First-principles data

β-PbO2 [P42/mnm] (+1% biaxial strain in the (110) plane) was studied in MACE-MPA-0 (machine-learned potential), where its strain energy equals 2.631 meV atom⁻¹ and its average in-plane stress (tensile positive) equals 2.761 GPa.
Within TM, TlSe-type GaInTe2 (+3% strain applied along the [100] axis) is found to have a strain energy of 2.069 meV atom⁻¹ and a uniaxial stress σ (positive in tension) of 0.845 GPa.
Within rev-vdW-DF2, AsTe2 [C2/m] (-2% uniaxial strain along [100]) is found to have a strain energy of 1.932 meV atom⁻¹ and a uniaxial stress σ (positive in tension) of -0.982 GPa.
Within PBEsol, Mg2V2O7 [P-1] (-1.5% biaxial strain in the (001) plane) is found to have a strain energy of 2.953 meV atom⁻¹ and an average in-plane stress (tensile positive) of -2.676 GPa.
Within PET-OMat-S (machine-learned potential), CuSc2C2 [C2/m, No. 12] (-1% strain applied along the [001] axis) (remark: doubtful: it relaxed to a cell whose proportions differ from the given one's by over 8%) is found to have a strain energy of 0.289 meV atom⁻¹ and a uniaxial stress σ (positive in tension) of -0.807 GPa.
Fe2Pd2Ni5 [C2/m] (+3% biaxial strain in the (010) plane) was studied in SevenNet-l3i5 (machine-learned potential), where its strain energy equals 9.739 meV atom⁻¹ and its average in-plane stress (tensile positive) equals 3.889 GPa.
yuanjiangite (SnAu) ((0001) in-plane biaxial strain of -1%) was studied in CHGNet 0.3.0 (machine-learned potential), where its strain energy equals 0.419 meV atom⁻¹ and its average in-plane stress (tensile positive) equals -0.317 GPa.
Within r2SCAN, Sr3Sb2O8 [R-3m, No. 166] ((0001) in-plane biaxial strain of +1%) is found to have a strain energy of 0.942 meV atom⁻¹ and an average in-plane stress (tensile positive) of 1.169 GPa.
Bi2MgO6 [P42/mnm, No. 136] (biaxially strained by +2% in the (001) plane, cell otherwise fixed) was studied in r2SCAN, where its strain energy equals 7.664 meV atom⁻¹ and its average in-plane stress (tensile positive) equals 5.114 GPa.
HgCd3S2Se2 [R3m, No. 160] (biaxially strained by +1.6% in the (11-20) plane, cell otherwise fixed) was studied in PBEsol, where its strain energy equals 4.582 meV atom⁻¹ and its average in-plane stress (tensile positive) equals 1.882 GPa.
TiCoPtAl [Pmma] (+1.5% uniaxial strain along [010]) was studied in SevenNet-0 (machine-learned potential), where its strain energy equals 0.937 meV atom⁻¹ and its uniaxial stress σ (positive in tension) equals 1.442 GPa.
In2Ba2O5 [Ima2, No. 46] ((001) in-plane biaxial strain of +0.5%) was studied in PET-OMat-S (machine-learned potential), where its strain energy equals 0.460 meV atom⁻¹ and its average in-plane stress (tensile positive) equals 0.834 GPa.
CO2-III [Cmce] (+2.25% biaxial strain in the (010) plane) was studied in PET-MAD-S 1.6+D3(BJ) (machine-learned potential), where its strain energy equals 0.692 meV atom⁻¹ and its average in-plane stress (tensile positive) equals 0.322 GPa.
Ni2La3S6 [I4/mmm, No. 139] (biaxially strained by +2.4% in the (001) plane, cell otherwise fixed) was studied in HSE06, where its strain energy equals 15.73 meV atom⁻¹ and its average in-plane stress (tensile positive) equals 4.527 GPa.
Within MS2, Hf3Si3N8 [R3, No. 146] (biaxially strained by +4.5% in the (0001) plane, cell otherwise fixed) is found to have a strain energy of 43.74 meV atom⁻¹ and an average in-plane stress (tensile positive) of 12.82 GPa.
Within PBEsol, Mo2W3 [Fmmm, No. 69] (-1.5% strain applied along the [001] axis) (remark: doubtful) is found to have a strain energy of 4.159 meV atom⁻¹.
Within MACE-MPA-0 (machine-learned potential), CdZnSr4Si4O2S12 [P-4, No. 81] (+3% axial strain along [100] at fixed cross-section) is found to have a strain energy of 4.658 meV atom⁻¹ and a uniaxial stress σ (positive in tension) of 2.070 GPa.
Bi4CuPd3Sr2 [P-4m2, No. 115] (-2.4% strain applied along the [100] axis) was studied in PBEsol (remark: doubtful), where its strain energy equals 0.867 meV atom⁻¹.
Within r2SCAN, LaPtSbO6 [P312] (-2.4% biaxial strain in the (10-10) plane, other dimensions held) is found to have a strain energy of 17.84 meV atom⁻¹ and an average in-plane stress (tensile positive) of -8.458 GPa.
Within PBEsol, Ni2Pd2CoFe5 [P4/mmm, No. 123] ((001) in-plane biaxial strain of -2%) (remark: doubtful) is found to have a strain energy of 4.978 meV atom⁻¹.
InAlGa4N6 [R3, No. 146] (biaxially strained by +2% in the (11-20) plane, cell otherwise fixed) was studied in r2SCAN, where its strain energy equals 12.30 meV atom⁻¹ and its average in-plane stress (tensile positive) equals 8.203 GPa.
RhAuGeS4 [Imma, No. 74] ((100) in-plane biaxial strain of -0.75%) was studied in PBEsol, where its strain energy equals 1.176 meV atom⁻¹ and its average in-plane stress (tensile positive) equals -1.292 GPa.
Within rev-vdW-DF2, MoO3 [Cmcm, No. 63] ((100) in-plane biaxial strain of +1.6%) is found to have a strain energy of 2.969 meV atom⁻¹ and an average in-plane stress (tensile positive) of 2.713 GPa.
In2MgS4 [P63mc, No. 186] (-1% strain applied along the [1-100] axis) was studied in SevenNet-l3i5+D3(BJ) (machine-learned potential), where its strain energy equals 0.323 meV atom⁻¹ and its uniaxial stress σ (positive in tension) equals -0.447 GPa.